Simulation summary

compound  symmetry  case  method  remark  result
niobium phosphide  I4$_{1}$md, tetragonal  freestanding 0.93-nm-diameter nanowire oriented along the [110] direction, Nb$_{10}$P$_{10}$ per period, 20 atoms in total  RPBE on rescaled r2SCAN geometries  not checked against measurements; partly reconstructed from the ideal cut  formation energy per atom relative to the parent bulk crystal at 0 K 0.823 eV atom⁻¹; (E − E$_{bulk}$)/A at 0 K (A the nominal surface area) 1.89 J/m^2
rhodium aluminide  Pm$\bar{3}$m, cubic  unsupported 2.32-nm-thick nanosheet with (110) faces, made, 11-layer slab  RPBE on rescaled r2SCAN geometries  not checked against measurements  formation energy per atom relative to the parent bulk crystal at 0 K 0.117 eV atom⁻¹; (E − E$_{bulk}$)/A at 0 K (A the nominal surface area) 1.60 J/m^2
AlIr  Pm$\bar{3}$m, cubic  unsupported 0.21-nm-thick nanosheet with (110) faces, made, number of atomic layers N = 1  DFT (r2SCAN)  not checked against measurements; magnetic here, unlike the bulk, perhaps spuriously  formation energy per atom relative to the parent bulk crystal at 0 K 1.821 eV atom⁻¹; (E − E$_{bulk}$)/A at 0 K (A the nominal surface area) 2.30 J/m^2
molybdenum  Im$\bar{3}$m, cubic  unsupported 0.73-nm-thick nanosheet with (111) faces, made, 8-layer slab  DFT (r2SCAN)  not checked against measurements  formation energy per atom relative to the parent bulk crystal at 0 K 0.897 eV atom⁻¹; (E − E$_{bulk}$)/A at 0 K (A the nominal surface area) 3.33 J/m^2
tantalum metal  Im$\bar{3}$m, cubic  freestanding 0.63-nm-diameter nanowire oriented along the [110] direction, 8 atoms per unit cell  PBEsol on rescaled r2SCAN geometries  not checked against measurements  formation energy per atom relative to the parent bulk crystal at 0 K 2.095 eV atom⁻¹; (E − E$_{bulk}$)/A at 0 K (A the nominal surface area) 2.96 J/m^2
W  Im-3m  free-standing 3.02 nm thick (111) film, 33 atomic layers  PBEsol on rescaled r2SCAN geometries  not checked against measurements  formation energy per atom relative to the parent bulk crystal at 0 K 0.253 eV atom⁻¹; (E − E$_{bulk}$)/A at 0 K (A the nominal surface area) 3.88 J/m^2
titanium disilicide  Fddd, orthorhombic  unsupported 2.34-nm-thick nanosheet with (001) faces, made, cell axes a, b, c in order of increasing length, number of atomic layers: 11  DFT (r2SCAN)  not checked against measurements  formation energy per atom relative to the parent bulk crystal at 0 K 0.150 eV atom⁻¹; (E − E$_{bulk}$)/A at 0 K (A the nominal surface area) 2.01 J/m^2
MoSi2  I4/mmm  free-standing 3.13 nm thick (001) film, 24 atomic layers, both faces Si-terminated and cut 1.29 Å above the next Mo layer  RPBE on rescaled r2SCAN geometries  not checked against measurements  formation energy per atom relative to the parent bulk crystal at 0 K 0.118 eV atom⁻¹; (E − E$_{bulk}$)/A at 0 K (A the nominal surface area) 2.17 J/m^2
tantalum phosphide  I4$_{1}$md, tetragonal  freestanding 0.49-nm-diameter nanowire oriented along the [100] direction, Ta$_{2}$P$_{2}$ per period, 4 atoms in total  RPBE on rescaled r2SCAN geometries  not checked against measurements  formation energy per atom relative to the parent bulk crystal at 0 K 1.619 eV atom⁻¹; (E − E$_{bulk}$)/A at 0 K (A the nominal surface area) 1.99 J/m^2
Mo3Si  Pm-3n  free-standing 0.48 nm diameter [100] nanowire, 6 atoms per repeat, as Mo4Si2  RPBE on rescaled r2SCAN geometries  not checked against measurements  formation energy per atom relative to the bulk compound at 0 K (chemical potential of excess atoms taken from silicon in the diamond structure) 1.560 eV atom⁻¹; nominal-area surface energy γ (0 K, excess atoms at the chemical potential of bulk Si in the diamond structure) 2.01 J/m^2
dimolybdenum nitride  I4$_{1}$/amd, tetragonal  unsupported 0.43-nm-thick nanosheet with (100) faces, made, 2-layer slab  PBEsol on rescaled r2SCAN geometries  not checked against measurements  formation energy per atom relative to the parent bulk crystal at 0 K 0.752 eV atom⁻¹; (E − E$_{bulk}$)/A at 0 K (A the nominal surface area) 2.17 J/m^2
RhSi  P213  free-standing 0.84 nm diameter [100] nanowire, 20 atoms per repeat, as Rh10Si10  PBEsol on rescaled r2SCAN geometries  not checked against measurements  formation energy per atom relative to the parent bulk crystal at 0 K 0.763 eV atom⁻¹; (E − E$_{bulk}$)/A at 0 K (A the nominal surface area) 2.00 J/m^2